Ni2AgCu5 (C2/m) ([001] axis strained uniaxially by +1%) was studied in r²SCAN, where its average DOS within approximately ±0.2 eV of the Fermi level equals 0.469 states/eV per atom, its spin polarisation near the Fermi level equals -25.37 %, its maximum spin magnetic moment on a single atom equals 0.438 μ_B, its E_strained − E_unstrained equals 0.633 meV/atom and its tension-positive uniaxial stress equals 1.643 GPa.

Rh2NiAl4 (R-3m) (-3% (0001) biaxial strain) was studied in DFT-LDA, where its average DOS within approximately ±0.2 eV of the Fermi level equals 0.261 states/eV per atom.

Within v2-sregTM, Mn4CoPtNi4 (P4/m) (remark: not the ground state) is found to have an average DOS within approximately ±0.2 eV of the Fermi level of 0.797 states/eV per atom, a spin polarisation near the Fermi level of 29.14 % and a maximum spin magnetic moment on a single atom of 3.193 μ_B.

Within optB88-vdW, Sc2AgZn (Pmma) is found to have an average DOS within approximately ±0.2 eV of the Fermi level of 0.878 states/eV per atom.

MoTaS2Se2 (P-6m2) was studied in r2SCAN+D3(BJ), where its average DOS within approximately ±0.2 eV of the Fermi level equals 0.455 states/eV per atom.

Within GGA-PBEsol, Ca8Pt (Fm-3m) (remark: doubtful) is found to have an average DOS within approximately ±0.2 eV of the Fermi level of 0.959 states/eV per atom.

Zr3Ti3Sn2Ga (P-62m) was studied in r2SCAN+SOC, where its average DOS within approximately ±0.2 eV of the Fermi level equals 0.739 states/eV per atom.

Within HSE, Lu5Se4S (I4/mmm) (-3% biaxial strain in the (001) plane, other dimensions held) is found to have an average DOS within approximately ±0.2 eV of the Fermi level of 0.264 states/eV per atom.